First-principles data

compound & symmetry & theory & CBM effective mass [mₑ] \\
\hline
Cs2CdSnF6 & P4/mmm & r2SCAN meta-GGA & 0.53 \\
Na3Tl3NiBr8 & R-3m & r²SCAN+U+rVV10 & 5.10 \\
MgInGaO4 & Imma & r2SCAN meta-GGA & 0.27 \\
Cs2PdBr2F4 & I4/mmm & r²SCAN+rVV10 & 0.26 \\